Formula; Symmetry; Case; Functional; Remark; ⁵⁷Fe isotropic HFC constant [MHz]; Axial component T of the ⁵⁷Fe hyperfine tensor (A∥ = a_iso + 2T) [MHz]
diamond cubic Si; Fd-3m; In on Si's site next to interstitial Fe, charge 0, spin 3/2, about C2v symmetry, nucleus: Fe with 9 Si at 2.42 to 2.81 Å and 1 In at 2.74 Å, part of the defect and with the most spin; r2SCAN on HSE06 geometries; "transition-metal guests' couplings missed their lab check; the orbital term is left out, and may be large"; -8.92; -1.65
monoclinic HfO₂; -; hafnium-site iron, charge -2, spin 2, about C1 symmetry, nucleus: Fe with 6 O at 2.09 to 2.32 Å, part of the defect and with the most spin; PBEsol on HSE06 geometries; "transition-metal guests' couplings missed their lab check; the orbital term is left out, and may be large"; -18.6; 5.30
4H-CSi; -; silicon-site iron, 4H polytype, charge +1, spin 3/2, on the hexagonal site of Si, about C3v symmetry, nucleus: Fe with 4 C at 1.94 to 1.95 Å, part of the defect and with the most spin; DD-PBE0 on HSE06 geometries; "transition-metal guests' couplings missed their lab check; the ground state is unsure; the orbital term is left out, and may be large"; -8.57; 3.49
HfO₄Zr; Pc; hafnium-site iron, polar orthorhombic phase, Hf and Zr in alternate (001) planes, charge -1, spin 5/2, about C1 symmetry, nucleus: Fe with 6 O at 1.97 to 2.23 Å, part of the defect and with the most spin; HSE06; "transition-metal guests' couplings missed their lab check; the orbital term is left out, and may be large"; -20.9; -0.09